Computed values

DFT (r2SCAN) predicts that a (010) slab of MoAl2 [Cmmm] (18.2 Å film) (remark: doubtful: it includes the strain energy of another functional's geometry) has a surface formation energy of 2.01 J m⁻².

PET-OMat-S (machine-learned potential) predicts that the (11-20) surface of Ag5In3 [P-3m1] (7.8 Å film) has a surface formation energy of 0.51 J m⁻².